DFT results

Calculations on gaseous TiCl3(dmp) (name: trichloro(3-dimethylaminopropyl)titanium) with ωB97M-V//ωB97X-D3(BJ) yield a proportion of C 2p character in the vertically ionised molecular orbital of 55 %, a proportion of Ti 3d character in the vertically ionised molecular orbital of 23 %, a proportion of Cl 3p character in the vertically ionised molecular orbital of 8 %, a proportion of H 1s character in the vertically ionised molecular orbital of 6 % and an rms radius of the orbital vacated by ionization without geometry relaxation of 1.7 Å.